Calculated properties

r²SCAN predicts that Sc3AuAl3Sn2 [P-62m] has a real part of the dielectric function at 633 nm of 0.93 and an imaginary part of the relative permittivity at 633 nm of 22.
r²SCAN predicts that NaB12CP [Ima2] has an average QTAIM charge of Na of 0.85 e, an average QTAIM charge of B of 0.12 e, an average QTAIM charge of C of -2.01 e and an average QTAIM charge of P of -0.34 e.